In the lab, RhTe2 (Pa-3) shows a density of 8.84 g/cm³ (pyrite, polycrystal). r2SCAN meta-GGA gives cubic rhodium ditelluride (space group Pa3̄) a shear modulus of 55.2 GPa, a Young's modulus of 140 GPa, a Poisson ratio of 0.27, a density of 8.66 g/cm³, a hydrostatic bulk modulus of 103 GPa and a universal anisotropy index of 0.19.